First-principles data

SrCo2GeP [I4mm] by BEEF-vdW => density of states within about 0.4 eV of the Fermi level 0.625 states/eV per atom
monoclinic zirconium titanium chromium nitride Zr2Ti3CrN6 [C2/m], neutral titanium vacancy (site 1 of 2), 24-atom cell by DFT (PBEsol) => density of states within about 0.4 eV of the Fermi level 0.366 states/eV per atom, spin polarisation near the Fermi level -1.37 %, net spin moment of the cell 3.589 μB, largest spin moment on one atom 1.816 μB
hexagonal PtPd3 intermetallic [P-6m2] by optB88-vdW => density of states within about 0.4 eV of the Fermi level 1.708 states/eV per atom
monoclinic AgCu2 intermetallic [C2/m], platinum at the silver position (13-fold site), 1 in 12 by DFT (r2SCAN) => density of states within about 0.4 eV of the Fermi level 0.290 states/eV per atom
rhombohedral Sc3VRu4 intermetallic [R-3m] by BEEF-vdW => density of states within about 0.4 eV of the Fermi level 0.635 states/eV per atom
La3ZnO6 [Cmc21], neutral La vacancy (site 1 of 2), 40-atom cell by BEEF-vdW => density of states within about 0.4 eV of the Fermi level 0.947 states/eV per atom
trigonal hafnium osmium phosphide HfOsP [P31m], neutral osmium vacancy, 27-atom cell by MS-B86bl => density of states within about 0.4 eV of the Fermi level 0.406 states/eV per atom
monoclinic Ge3Si8C [Cm] by r²SCAN+SOC => density of states within about 0.4 eV of the Fermi level 0.056 states/eV per atom
NiAs-type PdTe, bromine at the tellurium position, 1 in 24 by hybrid DFT (HSE06) (remark: doubtful) => density of states within about 0.4 eV of the Fermi level 0.361 states/eV per atom
monoclinic CaCoGa4 intermetallic [P21/m], neutral calcium vacancy, 24-atom cell by DFT (r2SCAN) => density of states within about 0.4 eV of the Fermi level 0.549 states/eV per atom
monoclinic molybdenum phosphide MoP2 [P21] by DFT (PBEsol) => density of states within about 0.4 eV of the Fermi level 0.178 states/eV per atom
trigonal In3N2P [P3m1], cadmium at the indium position (site 3 of 6), 1 in 18 by hybrid DFT (HSE06) => density of states within about 0.4 eV of the Fermi level 0.078 states/eV per atom
orthorhombic Mg4YCu intermetallic [Cmmm], calcium at the magnesium position (site 6 of 6), 1 in 32 by DFT (PBEsol) => density of states within about 0.4 eV of the Fermi level 0.544 states/eV per atom
monoclinic zirconium tantalum tin sulfide ZrTaSn2S8 [P2/m], neutral sulfur vacancy (site 1 of 4), 24-atom cell by HSE06+D3(BJ) => density of states within about 0.4 eV of the Fermi level 0.189 states/eV per atom
Pt5In [P-62m], Zn substituting for Pt (next to 2 In and 10 Pt), 1 in 30 by hybrid DFT (HSE06) => density of states within about 0.4 eV of the Fermi level 0.661 states/eV per atom
tetragonal Sc3Ir2Cu intermetallic [P4/mmm], neutral antisite scandium on the iridium sublattice, 24-atom cell by optB88-vdW => density of states within about 0.4 eV of the Fermi level 0.664 states/eV per atom
MnFe2Pt8 [C2/m] by DFT (LDA) => density of states within about 0.4 eV of the Fermi level 0.996 states/eV per atom, spin polarisation near the Fermi level -6.45 %, largest spin moment on one atom 3.621 μB
triclinic Ta3Mo intermetallic [P-1], neutral antisite tantalum on the molybdenum sublattice, 32-atom cell by r²SCAN+SOC => density of states within about 0.4 eV of the Fermi level 1.042 states/eV per atom
TaNbMo4P6 [P-6m2] by DFT (PBEsol) => density of states within about 0.4 eV of the Fermi level 0.420 states/eV per atom
cubic Mn3Co intermetallic [Fm-3m], copper at the manganese position (next to 8 Mn), 1 in 24 by DFT (PBEsol) (remark: doubtful) => density of states within about 0.4 eV of the Fermi level 1.171 states/eV per atom, spin polarisation near the Fermi level 25.53 %, net spin moment of the cell 45.01 μB, largest spin moment on one atom 2.577 μB
TaTiRu4Rh2Al4 [I4mm] by LAK => density of states within about 0.4 eV of the Fermi level 0.246 states/eV per atom
monoclinic Ta11Ru intermetallic [C2/m], neutral interstitial oxygen, 24-atom cell by DFT (r2SCAN) => density of states within about 0.4 eV of the Fermi level 0.828 states/eV per atom
rhombohedral Mg3Ag2Al7 intermetallic [R-3m], tin at the aluminum position (7-fold site), 1 in 28 by HSEsol (remark: doubtful) => density of states within about 0.4 eV of the Fermi level 0.274 states/eV per atom
monoclinic Nb2Zr3CN4 [Cm], neutral nitrogen vacancy (site 1 of 4), 30-atom cell by HISS => density of states within about 0.4 eV of the Fermi level 0.288 states/eV per atom
tetragonal titanium vanadium silicide Ti2VSi2 [P4/mbm], germanium at the silicon position, 1 in 12 by BLYP => density of states within about 0.4 eV of the Fermi level 0.665 states/eV per atom
La2YRh4Sb3 [P-4m2] by hybrid DFT (HSE06) => density of states within about 0.4 eV of the Fermi level 0.550 states/eV per atom
tetragonal Ag9Zn2Al intermetallic [P4/mmm] by DFT (r2SCAN) => density of states within about 0.4 eV of the Fermi level 0.285 states/eV per atom
tetragonal magnesium germanide Mg3Ge2 [P43212], indium at the germanium position, 1 in 16 by DFT (r2SCAN) => density of states within about 0.4 eV of the Fermi level 0.259 states/eV per atom
C54-TiSi2, arsenic at the silicon position, 1 in 24 by DFT (PBEsol) => density of states within about 0.4 eV of the Fermi level 0.347 states/eV per atom
K2NbCl6 [P-3m1], neutral H interstitial, 27-atom cell by MVS => density of states within about 0.4 eV of the Fermi level 0.663 states/eV per atom
tetragonal Nb2RhCo2 intermetallic [P4/mbm], nickel at the rhodium position, 1 in 6 by rev-vdW-DF2 => density of states within about 0.4 eV of the Fermi level 0.856 states/eV per atom
hexagonal Zr6FeGa2 intermetallic [P-62m], lead at the gallium position, 1 in 6 by hybrid DFT (HSE06) => density of states within about 0.4 eV of the Fermi level 0.789 states/eV per atom